Calculated properties

When Lu 4d5/2 core-level photoemission in pyrochlore Lu2Ru2O7 is calculated with HSE, the binding energy from the valence band top is 189.31 eV. When Y 3d5/2 core-level photoemission in cubic Y4C3 in I-43d, cubic is calculated with HSE, the binding energy from the valence band top is 154.26 eV. We ran HSE on Cu 2p3/2 core-level photoemission in cubic Cu3VSe4 in P-43m, cubic and found that its binding energy from the valence band top is 929.93 eV. When Si 2p core-level photoemission in monoclinic CaFeSi2O6 in C2/c, monoclinic (reference: silicon, in space group 227) is calculated with r²SCAN, the binding energy from the valence band top is 103.51 eV, the binding energy shift is 4.72 eV, the initial state part of the shift is 2.64 eV and the screening part of the shift is 2.07 eV.